Q: What does transition-state theory on r2SCAN+rVV10 give for the reaction Ru(dmpd)2 → Ru(dmpd)* + dmpd* (Ru(dmpd)2 = bis(2,4-dimethylpentadienyl)ruthenium) at a full inhibitor layer of aniline (bound by aniline → C6H6N* + ½ H2; 5.4 per nm²) on Cu(111) (clean surface) (1.48 nm² cell, gas at 10 Pa) (remark: not checked against measurements; a surface atom is drawn up, over an unknown barrier; from a constrained structure, not a true saddle; the final products' energy is unknown; with estimated vibrations)?
A: The log10 of the net rate per site in s⁻¹, ignoring competing reactions (150 °C) is -36.2, the log10 of the net rate per site in s⁻¹, ignoring competing reactions (250 °C) is -29.4 and the log10 of the net rate per site in s⁻¹, ignoring competing reactions (350 °C) is -24.8.

Task: estimate the rev-vdW-DF2//r2SCAN+rVV10 result for (cyclopentadienyl)tris(dimethylamido)hafnium adsorbed on α-cristobalite SiO2(101) with 4.9 Cl per nm² (1.63 nm² cell) (remark: not checked against measurements).
Answer: molecular adsorption energy (negative if bound) -0.55 eV

Q: What does ωB97M-V//r2SCAN+rVV10 give for the reaction Ge-H* + GeCl4 → Ge-GeCl3* + HCl on Si₀.₅Ge₀.₅(100)(2×1) at 1 ML H coverage (one H on each dimer atom) (1.22 nm² cell) (remark: not checked against measurements; one random arrangement of the alloy)?
A: The reaction energy (from the separated reactants to the separated products) is -0.51 eV.

Task: estimate the optB88-vdW//r2SCAN+rVV10 result for the reaction C4H11O3Si* + H2O → Si(nBu)(OH)3 + OH* at a full inhibitor layer of butyltrihydroxysilane (bound by Si(nBu)(OH)3 → SiC4H11O3* + ½ H2; 5.4 per nm²) on W(110) (clean surface) (1.48 nm² cell) (remark: r2SCAN+rVV10 missed its lab check on layers' densities and losses; other bonds change too).
Answer: reaction energy (from the separated reactants to the separated products) 2.20 eV

Task: estimate the transition-state theory on optB88-vdW//r2SCAN+rVV10 result for the reaction HfCp(NMe2)3 → C11H22HfN3* + H* (by C-H scission; HfCp(NMe2)3 = (cyclopentadienyl)tris(dimethylamido)hafnium) at a full inhibitor layer of butyl(dimethylamino)dimethylsilane (bound by SiMe2(nBu)(NMe2) → SiC8H20N* + ½ H2; 1.9 per nm²) on bare Ru(0001) (1.57 nm² cell, gas at 10 Pa) (remark: not checked against measurements; a product has no bond to the surface, and might desorb; assumes that the H is carried off; the inhibitors move aside, over an unknown barrier; with estimated vibrations).
Answer: log10 of the net rate per site in s⁻¹, ignoring competing reactions (150 °C) -9.4, log10 of the net rate per site in s⁻¹, ignoring competing reactions (250 °C) -8.9 and log10 of the net rate per site in s⁻¹, ignoring competing reactions (350 °C) -8.6

Task: estimate the transition-state theory on r2SCAN+rVV10 result for the reaction [C3H7O]* + MoCl5 → Cl* + [C3H7O]MoCl4 at a full inhibitor layer of isopropanol (bound by iPrOH → C3H7O* + ½ H2; 5.0 per nm²) on clean TiN(100) surface (1.78 nm² cell, gas at 10 Pa) (remark: not checked against measurements; each molecule is taken to wait as the bound ion; from a constrained structure, not a true saddle; the adsorbed precursor is ionized, so this holds only at about one per cell; the final products' energy is unknown; with estimated vibrations).
Answer: log10 of the net rate per site in s⁻¹, ignoring competing reactions (250 °C) -14.4, log10 of the net rate per site in s⁻¹, ignoring competing reactions (400 °C) -8.8 and log10 of the net rate per site in s⁻¹, ignoring competing reactions (550 °C) -5.9

Task: estimate the transition-state theory on rev-vdW-DF2//r2SCAN+rVV10 result for the reaction Si-H* + MoOCl4 → Si-(MoOCl4·H)* on Si(100)-(2×1), with one NH2 and one H on each dimer, and every NH2 on the same side of the row (1.18 nm² cell, gas at 10 Pa) (remark: this method missed its lab check on sticking probabilities; an electron probably moves on adsorption; the product can fall back, so it assumes a further step that takes 1 s; with estimated vibrations).
Answer: log10 of the net rate per site in s⁻¹, ignoring competing reactions (150 °C) -7.6, log10 of the net rate per site in s⁻¹, ignoring competing reactions (250 °C) -7.8, log10 of the net rate per site in s⁻¹, ignoring competing reactions (350 °C) -8.9 and log10 of the net rate per site in s⁻¹, ignoring competing reactions (450 °C) -9.7

Q: What does optB88-vdW//r2SCAN+rVV10 give for the reaction O-[C3H9Si]* + Y(MeCp)3 → O-Y(MeCp)2* + [C3H9Si]MeCp (Y(MeCp)3 = tris(methylcyclopentadienyl)yttrium) at a full inhibitor layer of (dimethylamino)trimethylsilane (bound by SiMe3(NMe2) + H* → SiC3H9* + C2H7N; 2.5 per nm²), less one molecule per cell, on amorphous HfO₂ film surface with an areal OH density of 6.7/nm² (1.19 nm² cell) (remark: not checked against measurements; a higher saddle may lie on the way; a spectator ligand has slipped on or left its metal; one patch of a glass that a learned potential made)?
A: The transition-state energy (relative to the separated reactants) is 2.12 eV and the activation barrier (from the adsorbed state) is 3.48 eV.

Task: estimate the rev-vdW-DF2//r2SCAN+rVV10 result for the reaction Ru(C5H5)(CO)2* + H2 → RuH(CO)2* + CpH on a-Ta₂O₅ with 4.7 OH nm⁻², bearing O-Ru(C₅H₅)(CO)₂* from O-H* + CpRu(CO)2Et → O-Ru(C₅H₅)(CO)₂* + C₂H₆ (1.27 nm² cell) (remark: not checked against measurements; one patch of a glass that a learned potential made; other bonds change too; the gaseous product is hardly bound there; the slab has a lower form).
Answer: reaction energy (from the separated reactants to the adsorbed products) 1.11 eV

Q: What does transition-state theory on r2SCAN+rVV10 give for the reaction [C2H3O2]* + HfCl4 → Cl* + [C2H3O2]HfCl3* at a full inhibitor layer of acetic acid (bound by AcOH + OH* → C2H3O2* + H2O; 5.6 per nm²) on native copper oxide modeled as Cu₂O(100) with 5.6 bridging OH nm⁻² (1.43 nm² cell, gas at 10 Pa) (remark: not checked against measurements; from a constrained structure, not a true saddle; in the adsorbed product the ligand only bridges to the surface; the product can fall back, so it assumes a further step that takes 1 s; the top lies beyond the product, and no barrier on the way was located; with estimated vibrations)?
A: The log10 of the net rate per site in s⁻¹, ignoring competing reactions (150 °C) is -4.7.

Q: What does transition-state theory on rev-vdW-DF2//r2SCAN+rVV10 give for H2 adsorbed on amorphous MoO3 with 4.1 OH per nm² (a model of molybdenum's native oxide), carrying the product of O-H* + Mo(NMe2)4 → O-Mo(NMe2)3* + HNMe2 (1.46 nm² cell, gas at 10 Pa) (remark: not checked against measurements; includes a rearrangement of the surface; its electronic state is in doubt; one patch of a glass that a learned potential made; the precursor's own reaction is doubtful)?
A: The log10 of the equilibrium fractional coverage by the intact molecule, ignoring reactions (250 °C) is -9.8.

Task: estimate the transition-state theory on optB88-vdW//r2SCAN+rVV10 result for the reaction N-H* + Hf(NMe2)4 → N-Hf(NMe2)3* + HNMe2 (Hf(NMe2)4 = tetrakis(dimethylamido)hafnium) at a full inhibitor layer of phenol (bound by phenol → C6H5O* + H*; 1.7 per nm²), less one molecule per cell, on non-crystalline Si₃N₄ with 4.3 surface NH₂ and 4.3 surface NH per square nanometer (1.16 nm² cell, gas at 10 Pa) (remark: not checked against measurements; its edge-sharing tetrahedra may be unusually reactive; one patch of a glass that a learned potential made; the slab has a lower form; with estimated vibrations).
Answer: Arrhenius activation energy of the reaction from the adsorbed state (250 °C) 0.40 eV, log10 of the rate constant of the reaction from the adsorbed state in s⁻¹ (250 °C) 9.3, log10 of the reverse rate constant in s⁻¹ (250 °C) 9.3 and log10 of the reaction probability per collision (250 °C) -1.1

Task: estimate the HSE06-D3(BJ)//r2SCAN+rVV10 result for the reaction O-[C3H9Si]* + MoCl5 → O-MoCl4* + [C3H9Si]Cl at a full inhibitor layer of (dimethylamino)trimethylsilane (bound by SiMe3(NMe2) + H* → SiC3H9* + C2H7N; 2.3 per nm²), less one molecule per cell, on rutile SnO₂(110) bearing 4.7 on-top (terminal) OH and 4.7 bridging OH per square nanometre (1.29 nm² cell) (remark: not checked against measurements; sensitive to the slab's thickness).
Answer: reaction energy (from the separated reactants to the adsorbed products) -1.88 eV and reaction energy (from the separated reactants to the separated products) -1.06 eV

Q: What does transition-state theory on r2SCAN+rVV10 give for H2 adsorbed on amorphous WO3 with 4.1 OH per nm² (a model of tungsten's native oxide), carrying the product of O-H* + Mo(cht)(CO)3 → O-Mo(CO)3(cht·H)* (1.46 nm² cell, gas at 10 Pa) (remark: not checked against measurements; one patch of a glass that a learned potential made; the precursor's own reaction is doubtful)?
A: The log10 of the equilibrium fractional coverage by the intact molecule, ignoring reactions (250 °C) is -7.1.

Q: What does transition-state theory on r2SCAN+rVV10 give for the reaction PCl3 → PCl2* + Cl* on H-capped germanium (100)-(2×1) surface, one H on each atom of the dimers (1.28 nm² cell, gas at 10 Pa) (remark: this method missed its lab check on sticking probabilities; a structure isn't fully relaxed; an approximate top, which may be no true saddle; other bonds change too; the product can fall back, so it assumes a further step that takes 1 s; the saddle may be that of another motion)?
A: The log10 of the net rate per site in s⁻¹, ignoring competing reactions (150 °C) is -13.1, the log10 of the net rate per site in s⁻¹, ignoring competing reactions (250 °C) is -10.6, the log10 of the net rate per site in s⁻¹, ignoring competing reactions (350 °C) is -9.7 and the log10 of the net rate per site in s⁻¹, ignoring competing reactions (450 °C) is -9.9.

Q: What does transition-state theory on optB88-vdW//r2SCAN+rVV10 give for the reaction Ru(EtCp)2 → C14H17Ru* + H* (by C-H scission, on the surface's metal atoms; Ru(EtCp)2 = bis(ethylcyclopentadienyl)ruthenium) on pristine tetragonal W₂N(001) adopting the β-Mo₂N structure (1.46 nm² cell, gas at 10 Pa) (remark: r2SCAN+rVV10 missed its lab check on sticking probabilities; crowded by its periodic images; its electronic state is in doubt; the adsorbed molecule has a nearly broken bond; the slab has a lower form)?
A: The log10 of the net rate per site in s⁻¹, ignoring competing reactions (150 °C) is 4.2, the log10 of the net rate per site in s⁻¹, ignoring competing reactions (250 °C) is 4.1, the log10 of the net rate per site in s⁻¹, ignoring competing reactions (350 °C) is 4.1 and the log10 of the net rate per site in s⁻¹, ignoring competing reactions (450 °C) is 4.1.